Simulation summary

Crystal  Symmetry  Functional  Crystal density [g/cc]  Average nearest-neighbor distance [Å]  Lattice parameter a [Å]  b lattice parameter [Å]  Lattice parameter c [Å]  β (conventional cell) [degrees]
In3N4Y  P21/m, #11  r2SCAN meta-GGA  7.720  2.323  5.743  3.364  11.05  99.67